Simulation summary

- (CH3)3CNH2 adsorbed on Mo(110) precovered with 1.1 PhMe per nm², surface cell area 1.75 nm²: RPBE//rev-vdW-DF2 (remark: the same calculation in rev-vdW-DF2 missed its lab check on clean surfaces; the clean surface's cell may differ in width) ΔE_ads relative to the clean surface (positive = weaker adsorption) 0.20 eV